DFT results

| compound | symmetry | case | theory | remark | result |
|---|---|---|---|---|---|
| fluorite calcium fluoride | - | Y–H defect pair (Y(Ca)–H(i)), charge 0, atom: Ca with 8 F at 2.34 to 2.40 Å, 2.7 Å from the defect | PBEsol ΔSCF on r²SCAN geometries | such values missed their lab check, which had only other elements | core-level Ca 2p binding-energy shift (relative to the perfect crystal) -0.18 eV |
| sapphire (aluminium oxide) | - | Ca–F defect pair (Ca(Al)–F(O)), charge 0, atom: Ca with 5 O at 2.06 to 2.28 Å and 1 F at 2.09 Å, part of the defect | HSE06 ΔSCF on r²SCAN geometries | such values missed their lab check, which had only other elements | core-level Ca 2p binding-energy shift (relative to Ca on Al's site at charge -1) 0.99 eV |
| beta-Ga2O3 | C2/m | Ca on Ga's site next to interstitial Ga, charge +2, on the Ga site with 4 O at 1.84 to 1.87 Å and the Ga site with 6 O at 1.94 to 2.07 Å, atom: Ca with 7 O at 2.05 to 2.59 Å, part of the defect | PBEsol ΔSCF on r²SCAN geometries | such values missed their lab check, which had only other elements | core-level Ca 2p binding-energy shift (relative to Ca on Ga's site at charge -1) 1.47 eV |
| cubic yttrium(III) oxide | - | Ca–Zr defect pair (Ca(Y)–Zr(Y)), charge 0, on the Y site with 6 O at 2.28 Å and the Y site with 6 O at 2.25 to 2.33 Å, atom: Ca with 6 O at 2.35 to 2.46 Å, part of the defect | PBEsol ΔSCF on r²SCAN geometries | such values missed their lab check, which had only other elements | core-level Ca 2p binding-energy shift (relative to Ca on Y's site at charge -1) 0.36 eV |